Calculated properties

crystal; space group; theory; result; experiment
ordered Mg0.5Zn0.5Al2O4; F-43m, No. 216; PBEsol; "speed of sound (shear waves, polycrystal) 4.998 km/s; Debye temperature from elastic constants 782.9 K"; -
CuPt-ordered In0.5Ga0.5P; -; LDA; average electron effective mass 0.07 m_e; In0.5Ga0.5P (partially ordered, R3m): electron mass 0.08 m_e (film, from linear shift of interface free-electron to acceptor line in GaAs/In0.5Ga0.5P heterostructure, magneto-photoluminescence)